compound	space group	functional	remark	result
SrCaHfBiO6	Cm, #8	DFT-r2SCAN	doubtful: the average over energy may be far from the value at the Fermi level itself, and can even change the other way	near-Fermi-level density of states (DOS, window half-width ≈ 0.4 eV) 0.213 states/eV per atom
CuAl2Se3I	Cm, #8	DFT-PBEsol	-	lowest ω_opt(Γ) (< 0 if imaginary) 37.18 cm^-1